DFT results

rev-vdW-DF2 run on Co(CO)3(NO) adsorbed on the Co(0001) surface (remark: a ligand is bound by another atom than usual; some starts fell apart, so it may be short-lived) finished: shortest bond from adsorbate Co to surface Co = 2.43 Å, smallest bond length between C of the adsorbate and Co of the surface = 1.95 Å, smallest bond length between O of the adsorbate and Co of the surface = 2.08 Å, smallest bond length between N of the adsorbate and Co of the surface = 1.83 Å, length of the longest Co-C bond within the adsorbed species = 1.89 Å, length of the longest C-O bond within the adsorbed species = 1.24 Å